Simulation summary

Crystal, Symmetry, Case, Method, Remark, Result
ζ-Ti₄N₃, -, -, r²SCAN, -, rms Fermi velocity 3.26 10⁵ m/s; plasma frequency along the a axis 3.29 eV; Drude plasma frequency for E ∥ b 3.29 eV; plasma frequency for light polarized along c 3.96 eV
MoOsB₄, P6̄m2, -, r²SCAN, -, mass density 9.90 g/cc; signed distance to the hull of all other phases (positive above) 71 meV atom⁻¹; cohesive energy 6.73 eV atom⁻¹; DOS at the Fermi level 0.28 per eV per atom
PtHfO₄, Pmn2₁, -, "r²SCAN, quasi-harmonic to first order", -, "average linear CTE at 300 K (r2SCAN) 3.6 10⁻⁶/K; mean linear CTE (300–1000 K, r2SCAN) 4.9 10⁻⁶/K; Grüneisen γ (300 K, r²SCAN) 0.90; thermal pressure coefficient αK_T at 300 K calculated with r²SCAN 2.35 MPa/K"
Ta₅Sn₂Ge, I4/mcm, -, r²SCAN+rVV10, -, E_f -0.01 eV atom⁻¹
LiAl₃P₂S₂, P4̄m2, -, r²SCAN, -, atomic volume 20.1 Å^3/atom
sulvanite-type Cu₃VTe₄, -, "temperature: 600, bands: hse06, carriers: electrons, doping: 19", "AMSET without the carriers' screening of phonons (r²SCAN's bands fitted to HSE06's, with spin-orbit coupling)", -, "AMSET-predicted Seebeck coefficient α at 600 K for 10¹⁹ cm⁻³ electron doping -530 μV K⁻¹; (S²σ)_max (n-type, T = 600 K, AMSET) 47.0 μW/(cm K²); peak n-type thermoelectric power factor S²σ at 600 K along the most favorable axis, from AMSET 47.0 μW/(cm K²); n-type power factor anisotropy at 600 K (AMSET, best-axis peak over worst-axis value at the same doping) 1.0; zT_max (n-type, 600 K, assumed κ_lat) 1.44"
TlTa₃O₈F₂, Cmmm, -, G0W0@r²SCAN, -, G0W0 onset of fast impact ionisation for electrons 10.6 eV; calculated G0W0 band gap used for the impact ionization rates 1.88 eV; G0W0 quasiparticle lifetime of electrons 15 eV above the conduction band minimum 1.82 fs
TlZn₃O₄, I4̄2m, -, r²SCAN, the magnetic order is undecided, largest atomic magnetic moment 0.08 μB; net magnetization 0.06 T; absolute spin polarisation at the Fermi level 58 %
SrIn₂O₄ (311) surface, Fd3̄m, -, r²SCAN, -, surface formation energy 1.09 J m⁻²
AlReO₄, I4̄m2, -, r²SCAN, -, atomic volume 11.1 Å^3/atom
Ta₄Be₂C₅, P3̄m1, -, r²SCAN, -, net magnetic moment μ 0.00 Bohr magnetons per atom
Cs₃AuSi₄, Pmmn, temperature: 300, r²SCAN, -, "largest principal value of the r2SCAN BTE lattice thermal conductivity tensor at 300 K 0.68 W/m-K; r2SCAN-BTE orientationally averaged lattice thermal conductivity at 300 K in the isotopically pure limit 0.51 W/m-K; relative weight of four-phonon processes in the scattering of heat-conducting phonons at 300 K (r2SCAN Boltzmann transport) 18.7 %; κ-weighted median phonon MFP (r2SCAN, BTE, 300 K) 9.4 nm; aa component of the lattice thermal conductivity tensor at 300 K (BTE with r2SCAN force constants) 0.48 W/m-K; component of the lattice thermal conductivity tensor along b at 300 K (DFT-r2SCAN, BTE) 0.35 W/m-K"
PtSe, Pm3̄m, -, r²SCAN, -, atomic volume 19.9 Å^3/atom
GaAsO₄, Cmmm, -, DD-r²SCANH with spin-orbit coupling, -, "bandgap difference (lowest direct − fundamental, DD-r2SCANH) 0.00 eV"
Li5Al3B2Te10, P1, -, B3LYP, -, low-frequency dielectric constant 8.2
MgInGaSnN₄, Pc, -, r²SCANh, -, net magnetic moment μ 0.00 Bohr magnetons per atom